Calculated properties

The reaction CH3* + H* → CH4(g) (recombinative desorption) at two bonded surface atoms (Ga-CH3 and N-H) on otherwise clean GaN(10-10) having one indium atom in the nearest like top site not bonded to the site (1.32 nm² simulation cell) was studied in transition-state theory on ωB97M-V//r²SCAN+rVV10 (remark: r2SCAN+rVV10 missed its lab check on barriers), where its log10 of the rate coefficient for crossing the barrier, in s⁻¹, at 700 °C equals 0.2, its log10 of the rate coefficient for crossing the barrier, in s⁻¹, at 900 °C equals 2.5 and its log10 of the rate coefficient for crossing the barrier, in s⁻¹, at 1100 °C equals 4.0. Within ωB97M-V//ωB97X-D3(BJ), the metathesis reaction RuH(O)F3 + SiH4 → RuH2(O)F2 + SiH3F in the gas phase (remark: not checked against measurements; a species has a lower, rearranged form) is found to have a ΔH of reaction at 298 K of -168.0 kJ/mol, a ΔrG(100 °C, 1 bar) of -174.4 kJ/mol, a ΔrG(200 °C, 1 bar) of -176.1 kJ/mol, a ΔrG(300 °C, 1 bar) of -177.9 kJ/mol and a ΔrG(400 °C, 1 bar) of -179.6 kJ/mol. Cl* on Al/Co-terminated CoAl(110) with 5.5 C2H5* per nm² (periodic surface cell of 0.91 square nanometres) was studied in r²SCAN+rVV10//rev-vdW-DF2 (remark: the same calculation in rev-vdW-DF2 missed its lab check on clean surfaces; the layer rearranges into a higher form than its reference, and a lower one may exist; the search may have missed a lower arrangement of the layer; the slab's lower magnetic state isn't used), where its chemisorption or physisorption energy (negative if bound) equals -3.38 eV and its ΔΔE_ads vs. clean surface (positive = weaker binding) equals 0.61 eV. Within ωB97X-D3(BJ), gaseous PtH(CH2CHCH2) is found to have a total dipole moment of 2.90 D. Sc at the Ge position in rutile germanium dioxide [No. 136] (charge 0, spin 1/2, about Cs symmetry, nucleus: O with 3 Ge at 1.89 to 1.91 Å, 2.61 Å from the atom with the most spin, mean of 2 alike) was studied in HSE06, where its isotropic hyperfine interaction with the oxygen-17 nucleus equals -5.51 MHz, its electron–nuclear dipolar coupling constant T for ¹⁷O (A∥ = A_iso + 2T) equals -7.09 MHz, its ¹⁷O quadrupole coupling constant equals 7.55 MHz, its ηQ equals 0.16, its integrated spin magnetization in the atom's Voronoi volume equals 0.037 electrons and its atomic s spin population ρs (PAW sphere) equals 0.001 electrons. A surface O atom (bonded to Zr, and to Hf of the adsorbate; 0.7 Å above the adsorbate-free surface's top heavy atom; one of 2 alike) beside the adsorbed product of the step O-H* + O-HfCl3* → (O)2HfCl2* + HCl (earlier: HfCl4 binds at O-H and loses Cl as HCl) on hydroxylated m-ZrO2(-111) at a bridging OH coverage of 4.5 nm⁻² (surface coverage 0.75 nm⁻²) was studied in r²SCAN on r²SCAN+rVV10 geometries (remark: the product may have lower forms), where its Bader charge on O in the ground state equals -1.19 e, its Bader charge of O with the core hole (hole charge included) equals -0.73 e and its max–min spread in initial-state O 1s chemical shifts among like atoms equals 0.29 eV. Within harmonic transition-state theory on optB88-vdW//rev-vdW-DF2, Ir(cyclo[CCHCHCHCH])(CO)2* → Ir(CO)2* + cyclo[CCHCHCHCH]* on the Al/Ir-terminated IrAl(110) surface (remark: the same calculation in rev-vdW-DF2 missed its lab check on barriers; an adsorbate's ring lies on the surface, and has nearly left its metal) is found to have a log₁₀ of the forward rate constant kf (s⁻¹) at 200 °C of 3.7, a log₁₀ of the forward rate constant kf (s⁻¹) at 300 °C of 5.4 and a log₁₀ of the forward rate constant kf (s⁻¹) at 400 °C of 6.6. gaseous SnFI3 (name: fluorotriiodotin) was studied in G0W0@ωB97X-D3(BJ)//ωB97X-D3(BJ), where its IE of occupied level 1, numbered from the top with degenerate levels merged equals 10.3 eV. Within HSE06 on r²SCAN geometries, an O atom (bonded to 1 In and 3 Zn; 3.40 Å from the defect) at interstitial H (charge -1; as H on metal; nearest metals In at 1.8 Å, Zn at 2.5 Å, Zn at 2.6 Å, Zn at 2.7 Å and Zn at 3.2 Å) in amorphous InZnO_x (In/Zn = 1/3) (remark: such values missed their lab check; a learned potential made the glass; usually not the lowest form at this charge) is found to have a ¹⁷O C_Q of 2.67 MHz. Within PBEsol on HSE06 geometries, Ca at the Ga position next to Cd at the Ga position in gallium nitride (GaN) (charge +1, spin 3/2, about C1 symmetry, nucleus: Ga with 4 N at 1.92 to 1.96 Å, 1.96 Å from the atom with the most spin, the lower in isotropic coupling's size of 2 such) (remark: a state with opposed spins is lower; the ground state is unsure) is found to have a ⁶⁹Ga quadrupole coupling constant of 12.6 MHz and an integrated spin magnetization in the atom's Voronoi volume of -0.001 electrons. Within HISS, N at the O position next to Ta at the Hf position in monoclinic hafnium oxide (3-coordinate O site, mean O–Hf bond length 2.08 Å, spin-only moments 1 μB (charge +3) and 0 μB (charge +2), charge +2 in a higher-lying local minimum) (remark: one charge is never the lowest (negative U); the pair isn't bound at some charges; the host also self-traps holes; such barriers missed their lab check, and real ones can be far lower) is found to have a classical hole-capture energy barrier from the crossing of the configuration-coordinate curves, initial charge +2 of 0.17 eV and a ΔEb for h⁺ capture (Marcus), initial charge state +2 of 0.18 eV. Within HSE06 ΔSCF on r²SCAN+rVV10 geometries, an F atom (in C2F3O2; bonded to C; one of 3 alike) of the adsorbed product of the step OH* + CF3COOH → O2CCF3* + H2O on hydroxylated rutile-phase SnO2(110) with 4.7 on-top OH and 4.7 bridging OH per square nanometre (surface coverage 0.78 nm⁻²) (remark: not checked against measurements; the product may have lower forms) is found to have a F 1s BE shift (reference: F attached to C in CF3COOH vapor) of -1.52 eV.